According to r²SCAN, HfBe2 in P6/mmm (r2SCAN structure) (remark: the lattice has imaginary phonons at 295 K in one or more functionals) has a ⟨vF⟩ of 5.68 ×10⁵ m/s. According to r²SCAN, Mg at the symmetric tilt GB in hcp Ru with boundary plane (101̄1) and tilt axis [12̄10] (1.52 solutes per nm² of boundary) (remark: this method missed its lab check) has an E_seg at the most stable site (reference: most stable site in bulk Ru, negative = bound) of -0.31 eV.